First-principles data

Crystal & Space group & Method & Result \\
\hline
orthorhombic YRh$_{5}$Sn$_{2}$ & Immm & r2SCAN & yttrium 4d occupation number per atom 1.9; occupied Y 4d band centre relative to E$_{F}$ -2.43 eV; rhodium 4d occupation number per atom 8.4; occupied Rh 4d band centre relative to E$_{F}$ -2.31 eV; tin 5s occupation number per atom 1.4; occupied Sn 5s band centre relative to E$_{F}$ -7.93 eV \\
monoclinic Ti$_{3}$ZnIn & C2/m & r2SCAN & titanium 3d occupation number per atom 3.0; occupied Ti 3d band centre relative to E$_{F}$ -1.17 eV; zinc 3d occupation number per atom 9.9; occupied Zn 3d band centre relative to E$_{F}$ -7.16 eV; indium 5s occupation number per atom 1.2; occupied In 5s band centre relative to E$_{F}$ -6.24 eV \\
RbYPuCl6 & P-31c & r2SCAN+U & plutonium 5f occupation number per atom 6.0; normalized first moment of the occupied Pu 5f projected density of states about the VBM -0.36 eV; chlorine 3p occupation number per atom 5.5; normalized first moment of the occupied Cl 3p projected density of states about the VBM -5.67 eV \\
tetragonal LaNiPN & P4/nmm & r2SCAN & phosphorus 3p occupation number per atom 3.2; occupied P 3p band centre relative to E$_{F}$ -5.28 eV; nitrogen 2p occupation number per atom 4.0; occupied N 2p band centre relative to E$_{F}$ -4.14 eV \\
orthorhombic BaLaPd$_{10}$ & Pmmm & r2SCAN & barium 5p occupation number per atom 6.0; occupied Ba 5p band centre relative to E$_{F}$ -12.78 eV; lanthanum 5d occupation number per atom 1.8; occupied La 5d band centre relative to E$_{F}$ -2.69 eV; lanthanum 4f occupation number per atom 0.2; occupied La 4f band centre relative to E$_{F}$ -2.02 eV \\
trigonal Mg$_{3}$Ag$_{2}$Au & P-3m1 & r2SCAN & silver 4d occupation number per atom 9.9; occupied Ag 4d band centre relative to E$_{F}$ -5.41 eV; gold 5d occupation number per atom 9.8; occupied Au 5d band centre relative to E$_{F}$ -5.06 eV \\
Sr2Au6Al & Fm-3m & r2SCAN & gold 5d occupation number per atom 9.8; occupied Au 5d band centre relative to E$_{F}$ -4.59 eV; aluminum 3p occupation number per atom 2.7; occupied Al 3p band centre relative to E$_{F}$ -3.56 eV \\
monoclinic La$_{2}$RhZn$_{2}$ & C2/m & r2SCAN & lanthanum 5d occupation number per atom 2.4; occupied La 5d band centre relative to E$_{F}$ -1.93 eV; lanthanum 4f occupation number per atom 0.2; occupied La 4f band centre relative to E$_{F}$ -1.71 eV; rhodium 4d occupation number per atom 8.5; occupied Rh 4d band centre relative to E$_{F}$ -2.51 eV \\
GdBr₃·6H₂O & P2/c, #13 & r2SCAN+rVV10 & hydrogen 1s occupation number per atom 0.4; normalized first moment of the occupied H 1s projected density of states about the VBM -6.77 eV; bromine 4p occupation number per atom 5.6; normalized first moment of the occupied Br 4p projected density of states about the VBM -0.50 eV \\
BaNiSn3 & I4mm & r2SCAN & tin 5p occupation number per atom 2.9; occupied Sn 5p band centre relative to E$_{F}$ -2.82 eV \\
tetragonal U$_{2}$Co$_{3}$BeSi$_{4}$ & P-4m2 & r2SCAN & uranium 6d occupation number per atom 3.1; occupied U 6d band centre relative to E$_{F}$ -3.35 eV; uranium 5f occupation number per atom 2.8; occupied U 5f band centre relative to E$_{F}$ -0.86 eV; cobalt 3d occupation number per atom 7.9; occupied Co 3d band centre relative to E$_{F}$ -1.98 eV \\
tetragonal CeSb (cerium monoantimonide) & P4/mmm & r2SCAN+rVV10 & cerium 5d occupation number per atom 2.1; cerium 4f occupation number per atom 1.2; occupied Ce 4f band centre relative to E$_{F}$ -0.53 eV; antimony 5s occupation number per atom 1.5; occupied Sb 5s band centre relative to E$_{F}$ -9.41 eV; antimony 5p occupation number per atom 3.5 \\
tetragonal Y$_{2}$TaRh$_{4}$Ge$_{3}$ & P-4m2 & r2SCAN & yttrium 4d occupation number per atom 1.9; occupied Y 4d band centre relative to E$_{F}$ -2.57 eV; tantalum 5d occupation number per atom 3.9; occupied Ta 5d band centre relative to E$_{F}$ -2.86 eV; rhodium 4d occupation number per atom 8.3; occupied Rh 4d band centre relative to E$_{F}$ -3.11 eV \\
tetragonal YNiRh$_{2}$B & P4/mmm & r2SCAN & yttrium 4d occupation number per atom 2.0; occupied Y 4d band centre relative to E$_{F}$ -3.14 eV; nickel 3d occupation number per atom 8.9; occupied Ni 3d band centre relative to E$_{F}$ -2.09 eV; rhodium 4d occupation number per atom 8.3; occupied Rh 4d band centre relative to E$_{F}$ -3.05 eV \\
Mn2GaB2 & Cmmm & r2SCAN & boron 2p occupation number per atom 2.7; occupied B 2p band centre relative to E$_{F}$ -5.44 eV \\
monoclinic Ag$_{2}$Sb$_{3}$S$_{6}$ & C2/m & r2SCAN & silver 4d occupation number per atom 9.8; occupied Ag 4d band centre relative to E$_{F}$ -3.79 eV; antimony 5s occupation number per atom 1.9; occupied Sb 5s band centre relative to E$_{F}$ -8.58 eV; antimony 5p occupation number per atom 2.3; sulfur 3p occupation number per atom 4.6 \\